Calculated properties

Calculations on K_Ga in GaN (net charge -2 per defect, number density 1 x 10^20/cm^3, scattering by free charge carriers excluded) with r2SCAN + T-matrix and Boltzmann transport (remark: this method missed its lab check on dopants that give free carriers; the defect's scattering is probably a little low) yield a mean defect scattering rate of 1 THz phonons of 0.34 ns⁻¹, a mean defect scattering rate of 1.5 THz phonons of 1.8 ns⁻¹, a mean defect scattering rate of 2 THz phonons of 7.6 ns⁻¹, a mean defect scattering rate of 3 THz phonons of 150 ns⁻¹, a mean defect scattering rate of 4 THz phonons of 95 ns⁻¹ and a mean defect scattering rate of 6 THz phonons of 60 ns⁻¹.